First-principles data

chalcopyrite BeSiN2 (I-42d), carriers: holes, per-atom: 0.1; r²SCAN; r2SCAN superconducting transition temperature at a doping of 0.1 holes per atom: 28.9 K; anisotropic Tc at a doping of 0.1 holes per atom (r2SCAN): 30.9 K; e-ph coupling parameter for 0.1 doped holes per atom using the r²SCAN functional: 0.81; logarithmic average frequency of the Eliashberg function α²F(ω) from r2SCAN with 0.1 doped holes per atom: 52.9 meV
BaAg2SiO4 (I222, No. 23), carriers: holes, per-atom: 0.1; r²SCAN; r2SCAN superconducting transition temperature at a doping of 0.1 holes per atom: 1.1 K; anisotropic Tc at a doping of 0.1 holes per atom (r2SCAN): 1.2 K; e-ph coupling parameter for 0.1 doped holes per atom using the r²SCAN functional: 0.51; logarithmic average frequency of the Eliashberg function α²F(ω) from r2SCAN with 0.1 doped holes per atom: 8.8 meV
ThZr2N4 (Fd-3m, No. 227), carriers: holes, per-atom: 0.1; r²SCAN; r2SCAN superconducting transition temperature at a doping of 0.1 holes per atom: 0.5 K; anisotropic Tc at a doping of 0.1 holes per atom (r2SCAN): 0.5 K; e-ph coupling parameter for 0.1 doped holes per atom using the r²SCAN functional: 0.35; logarithmic average frequency of the Eliashberg function α²F(ω) from r2SCAN with 0.1 doped holes per atom: 30.4 meV
CdP2 (I4122, No. 98), carriers: holes, per-atom: 0.1; r²SCAN; r2SCAN superconducting transition temperature at a doping of 0.1 holes per atom: 5.1 K; anisotropic Tc at a doping of 0.1 holes per atom (r2SCAN): 5.7 K; e-ph coupling parameter for 0.1 doped holes per atom using the r²SCAN functional: 0.72; logarithmic average frequency of the Eliashberg function α²F(ω) from r2SCAN with 0.1 doped holes per atom: 13.4 meV
MoS2 (P63/mmc, No. 194), carriers: holes, per-atom: 0.1; r²SCAN; r2SCAN superconducting transition temperature at a doping of 0.1 holes per atom: 1.1 K; anisotropic Tc at a doping of 0.1 holes per atom (r2SCAN): 1.7 K; e-ph coupling parameter for 0.1 doped holes per atom using the r²SCAN functional: 0.40; logarithmic average frequency of the Eliashberg function α²F(ω) from r2SCAN with 0.1 doped holes per atom: 25.2 meV [experiment: MoS2 (P63/mmc): superconducting temperature 9.4 K (single crystal, electron-doped by ionic-liquid gating)]
Li3Cu3Ta2Te8 (R3m, No. 160), carriers: holes, per-atom: 0.1; r²SCAN; r2SCAN superconducting transition temperature at a doping of 0.1 holes per atom: 2.8 K; anisotropic Tc at a doping of 0.1 holes per atom (r2SCAN): 2.8 K; e-ph coupling parameter for 0.1 doped holes per atom using the r²SCAN functional: 1.37; logarithmic average frequency of the Eliashberg function α²F(ω) from r2SCAN with 0.1 doped holes per atom: 2.3 meV
wurtsalt ZnZrN2, carriers: holes, per-atom: 0.1; r²SCAN; r2SCAN superconducting transition temperature at a doping of 0.1 holes per atom: 0.2 K; anisotropic Tc at a doping of 0.1 holes per atom (r2SCAN): 0.2 K; e-ph coupling parameter for 0.1 doped holes per atom using the r²SCAN functional: 0.31; logarithmic average frequency of the Eliashberg function α²F(ω) from r2SCAN with 0.1 doped holes per atom: 26.8 meV
pyrite-type MgTe2, carriers: holes, per-atom: 0.1; r²SCAN; r2SCAN superconducting transition temperature at a doping of 0.1 holes per atom: 0.0 K; anisotropic Tc at a doping of 0.1 holes per atom (r2SCAN): 0.0 K; e-ph coupling parameter for 0.1 doped holes per atom using the r²SCAN functional: 0.23; logarithmic average frequency of the Eliashberg function α²F(ω) from r2SCAN with 0.1 doped holes per atom: 11.8 meV
YHS (P-6m2, No. 187), carriers: holes, per-atom: 0.1; r²SCAN; r2SCAN superconducting transition temperature at a doping of 0.1 holes per atom: 10.5 K; anisotropic Tc at a doping of 0.1 holes per atom (r2SCAN): 10.7 K; e-ph coupling parameter for 0.1 doped holes per atom using the r²SCAN functional: 0.72; logarithmic average frequency of the Eliashberg function α²F(ω) from r2SCAN with 0.1 doped holes per atom: 26.8 meV
zinc-blende GeSi (F-43m), carriers: holes, per-atom: 0.1; r²SCAN; r2SCAN superconducting transition temperature at a doping of 0.1 holes per atom: 0.2 K; anisotropic Tc at a doping of 0.1 holes per atom (r2SCAN): 0.2 K; e-ph coupling parameter for 0.1 doped holes per atom using the r²SCAN functional: 0.33; logarithmic average frequency of the Eliashberg function α²F(ω) from r2SCAN with 0.1 doped holes per atom: 24.8 meV
CdZnP4 (Pc, No. 7), carriers: holes, per-atom: 0.1; r²SCAN; r2SCAN superconducting transition temperature at a doping of 0.1 holes per atom: 15.7 K; anisotropic Tc at a doping of 0.1 holes per atom (r2SCAN): 17.3 K; e-ph coupling parameter for 0.1 doped holes per atom using the r²SCAN functional: 1.10; logarithmic average frequency of the Eliashberg function α²F(ω) from r2SCAN with 0.1 doped holes per atom: 16.6 meV